Calculated properties

DFT-r2SCAN run on InAl [P21/m] finished: width of the hyperbolic region = 0.00 eV, mean imaginary dielectric constant ε₂ due to interband transitions at wavelengths of 800 to 2500 nm = 70